Calculated properties

## tetragonal Al2PdIr2FeTi2 in P-4m2, No. 115
LDA results
calculated band gap: 0.00 eV

## monoclinic Pt2Zr2S3Se5 in Pm, No. 6
rev-vdW-DF2 results
calculated band gap: 0.00 eV

## orthorhombic Zn5Hf3 in Pmmm, No. 47
LDA results
calculated band gap: 0.00 eV

## tetragonal Sn2NbTaY2 in P-4m2, No. 115, +4.5% shear strain between [110] and [001]
r²SCAN results
calculated band gap: 0.00 eV

## trigonal Sn2ZrHf2Se10 in P-3m1, No. 164, -1% biaxial strain in the (0001) plane
HSE06+D3 results
calculated band gap: 0.98 eV

## triclinic ordered PtSe0.125S0.875 in P1, No. 1, +1.6% uniaxial strain along [010], other dimensions held
HSE results
calculated band gap: 1.18 eV

## triclinic ordered SnS1.5Se0.5 in P-1, No. 2, -3.6% biaxial strain in the (001) plane, other dimensions held
TM results
calculated band gap: 0.62 eV

## rhombohedral Hg7Se5Te2 in R3m, No. 160, +0.75% biaxial strain in the (0001) plane
HSE results
calculated band gap: 0.00 eV

## hexagonal AlNiHf in P-62m, No. 189, -1.2% uniaxial strain along [1-100]
r²SCAN results
calculated band gap: 0.00 eV

## orthorhombic CSi5 in C222, No. 21, +1.5% biaxial strain in the (010) plane
M05-2X results
calculated band gap: 2.56 eV

## tetragonal TaAs in I41md, No. 109, +3.6% shear strain between [110] and [001]
GGA-PBEsol results
calculated band gap: 0.00 eV

## orthorhombic CuLi7 in Cmmm, No. 65
LDA results
calculated band gap: 0.00 eV

## TiIr in P4/mmm, +1.6% uniaxial strain along [110]
HSE results
calculated band gap: 0.00 eV
expt.: unstrained TiIr (phase not stated): band gap = 0 eV (a metal, no gap)

## cubic Ni4PdTi in F-43m, No. 216, +2.4% uniaxial strain along [001]
AM05 results
calculated band gap: 0.00 eV

## tetragonal MnMg4STe4 in I-4, No. 82
GW (G₀W₀@HSE06) results
calculated band gap: 3.57 eV

## LaNiAl in P-62m, +2.4% biaxial strain in the (0001) plane, other dimensions held
r²SCAN results
calculated band gap: 0.00 eV
expt.: unstrained LaNiAl (phase not stated): band gap = 0 eV (a metal, no gap)

## orthorhombic PtRhIr2Ca4N4 in Fmmm, No. 69
BLYP results
calculated band gap: 0.00 eV

## monoclinic Sr4GeSeI2 in P2/m, No. 10
HSE results
calculated band gap: 0.67 eV

## orthorhombic NiRu3 in Pmm2, No. 25, -1.5% biaxial strain in the (001) plane
GGA-PBEsol results
calculated band gap: 0.00 eV

## trigonal CoMoW in P3m1, No. 156
PBEsol+DMFT results
calculated band gap: 0.00 eV

## lithium niobite (NbLiO2), -2.4% uniaxial strain along [11-20]
HSE results
calculated band gap: 2.30 eV

## 1T-PtS2 in P-3m1, No. 164, +2.25% shear strain between [11-20] and [0001]
r²SCAN+D3(BJ) results
calculated band gap: 0.71 eV
expt.: unstrained PtS2 (P-3m1): band gap = 0.95 eV (layer-type structure)

## Pd3SeS3Te2 in P3m1
SCAN results
calculated band gap: 0.00 eV

## monoclinic C2H10BN in P21/c, No. 14, at 3 GPa
rVV10 results
calculated band gap: 6.35 eV

## trigonal BeCdPb2Se4 in P3m1, No. 156
PBE0 results
calculated band gap: 1.81 eV

## triclinic InPS2Se2 in P1, No. 1
evGW0@r²SCAN results
calculated band gap: 3.27 eV

## Ba2Cd2Sb2O in I4/mmm
N12 results
calculated band gap: 0.00 eV

## rhombohedral Ti3TaSi4C8 in R3m, No. 160
HSE results
calculated band gap: 0.00 eV

## tetragonal Ag3Ba2YO6 in P4/mmm, No. 123, at 4 GPa
HSE results
calculated band gap: 0.00 eV

## rhombohedral WTl3O3F3 in R3, No. 146, at 4 GPa
HSE results
calculated band gap: 3.94 eV

## hexagonal GaTi3N2 in P63/mmc, No. 194, at 5 GPa
HISS results
calculated band gap: 0.00 eV

## orthorhombic CaO2 in Pna21, No. 33
HSE results
calculated band gap: 5.88 eV